Calculated properties

According to transition-state theory on r2SCAN+rVV10, the reaction Cu(hfac)2 → Cu(hfac)* + hfac* (Cu(hfac)2 = bis(hexafluoroacetylacetonato)copper) at a full inhibitor layer of (dimethylamino)trimethylsilane (bound by SiMe3(NMe2) → SiC5H14N* + ½ H2; 1.9 per nm²), less one molecule per cell, on bare Ru(0001) (1.57 nm² cell, gas at 10 Pa) (remark: not checked against measurements; from a constrained structure, not a true saddle; with estimated vibrations) has a log10 of the net rate per site in s⁻¹, ignoring competing reactions (150 °C) of 4.1, a log10 of the net rate per site in s⁻¹, ignoring competing reactions (250 °C) of 4.0 and a log10 of the net rate per site in s⁻¹, ignoring competing reactions (350 °C) of 4.0. At the transition-state theory on optB88-vdW//r2SCAN+rVV10 level, the reaction [C4H7O]* + Mo(CO)6 → [C4H7O]Mo(CO)5* + CO at a full inhibitor layer of butanal (bound by butanal → C4H7O* + ½ H2; 5.6 per nm²), less one molecule per cell, on bare TiN(100) slab (in-plane cell area 1.78 nm², pressure of the gas 10 Pa) (remark: not checked against measurements; an unconfirmed saddle; with estimated vibrations) shows a log10 of the net rate per site in s⁻¹, ignoring competing reactions (150 °C) of -18.6, a log10 of the net rate per site in s⁻¹, ignoring competing reactions (250 °C) of -15.4 and a log10 of the net rate per site in s⁻¹, ignoring competing reactions (350 °C) of -13.2. According to transition-state theory on r2SCAN+rVV10, the reaction WF6 → WF5* + F* at a full inhibitor layer of bis(dimethylamino)dimethylsilane (bound by SiMe2(NMe2)2 → SiC4H12N* + C2H6N*; 1.3 per nm²), less one molecule per cell, on bare W(110) surface (in-plane cell area 1.48 nm², pressure of the gas 10 Pa) (remark: not checked against measurements; other bonds change too; with estimated vibrations) has a log10 of the net rate per site in s⁻¹, ignoring competing reactions (250 °C) of 4.1, a log10 of the net rate per site in s⁻¹, ignoring competing reactions (400 °C) of 4.1 and a log10 of the net rate per site in s⁻¹, ignoring competing reactions (550 °C) of 4.0. At the transition-state theory on ωB97M-V//r2SCAN+rVV10 level, the reaction O-[C3H9Si]* + LaCp3 → O-La(C5H5)2* + [C3H9Si]C5H5 (LaCp3 = tris(cyclopentadienyl)lanthanum) at a full inhibitor layer of (dimethylamino)trimethylsilane (bound by SiMe3(NMe2) + H* → SiC3H9* + C2H7N; 2.5 per nm²) on amorphous HfO2 with 6.7 OH/nm² (in-plane cell area 1.19 nm², pressure of the gas 10 Pa) (remark: not checked against measurements; one patch of a glass that a learned potential made; with estimated vibrations) shows a log10 of the net rate per site in s⁻¹, ignoring competing reactions (150 °C) of -25.5, a log10 of the net rate per site in s⁻¹, ignoring competing reactions (250 °C) of -20.3 and a log10 of the net rate per site in s⁻¹, ignoring competing reactions (350 °C) of -17.4. At the transition-state theory on ωB97M-V//r2SCAN+rVV10 level, the reaction N-H* + HfCp(NMe2)3 → N-Hf(NMe2)3* + CpH (HfCp(NMe2)3 = (cyclopentadienyl)tris(dimethylamido)hafnium) on (101)-oriented α-cristobalite SiO2 capped with 4.9 NH2 per nm² of surface (in-plane cell area 1.63 nm², pressure of the gas 10 Pa) (remark: r2SCAN+rVV10 missed its lab check on sticking probabilities; a higher saddle may lie on the way; a lower path may exist; the slab has a lower form; the surface is metastable, as it has a lower form; with estimated vibrations) shows a log10 of the net rate per site in s⁻¹, ignoring competing reactions (150 °C) of -15.4, a log10 of the net rate per site in s⁻¹, ignoring competing reactions (250 °C) of -13.3, a log10 of the net rate per site in s⁻¹, ignoring competing reactions (350 °C) of -11.8 and a log10 of the net rate per site in s⁻¹, ignoring competing reactions (450 °C) of -10.7. At the transition-state theory on r2SCAN+rVV10 level, the reaction Ru(tmm)(CO)3 → C7H5O3Ru* + H* (by C-H scission; Ru(tmm)(CO)3 = tricarbonyl(trimethylenemethane)ruthenium) on bare Cu(110) surface (in-plane cell area 1.08 nm², pressure of the gas 10 Pa) (remark: this method missed its lab check on sticking probabilities; a higher saddle may lie on the way; assumes that the H is carried off; the adsorbed molecule has a nearly broken bond; with estimated vibrations) shows a log10 of the net rate per site in s⁻¹, ignoring competing reactions (150 °C) of 0.8, a log10 of the net rate per site in s⁻¹, ignoring competing reactions (250 °C) of 3.2, a log10 of the net rate per site in s⁻¹, ignoring competing reactions (350 °C) of 4.1 and a log10 of the net rate per site in s⁻¹, ignoring competing reactions (450 °C) of 4.1. According to transition-state theory on r2SCAN+rVV10, the reaction MoH2(C5H5)* + H2 → MoH3* + CpH on AlN(0001), with NH2 on three in four of the top Al atoms and NH3 on the rest, carrying the product of N-H* + MoCp2H2 → N-MoH2(C5H5)* + CpH (in-plane cell area 1.00 nm², pressure of the gas 10 Pa) (remark: not checked against measurements; a higher saddle may lie on the way; a spin crossing wasn't calculated; the polar slab has an unscreened field; the precursor's own reaction is doubtful; the product can fall back, so it assumes a further step that takes 1 s) has a log10 of the net rate per site in s⁻¹, ignoring competing reactions (150 °C) of -13.0, a log10 of the net rate per site in s⁻¹, ignoring competing reactions (250 °C) of -11.3, a log10 of the net rate per site in s⁻¹, ignoring competing reactions (350 °C) of -9.6 and a log10 of the net rate per site in s⁻¹, ignoring competing reactions (450 °C) of -7.4. At the transition-state theory on r2SCAN+rVV10 level, the reaction HfCl4 → HfCl3* + Cl* on bare RuO2(110) slab (in-plane cell area 1.18 nm², pressure of the gas 10 Pa) (remark: this method missed its lab check on sticking probabilities; r2SCAN+rVV10's magnetism here may be an artefact) shows a log10 of the net rate per site in s⁻¹, ignoring competing reactions (150 °C) of 4.2, a log10 of the net rate per site in s⁻¹, ignoring competing reactions (250 °C) of 4.1, a log10 of the net rate per site in s⁻¹, ignoring competing reactions (350 °C) of 4.1 and a log10 of the net rate per site in s⁻¹, ignoring competing reactions (450 °C) of 4.0.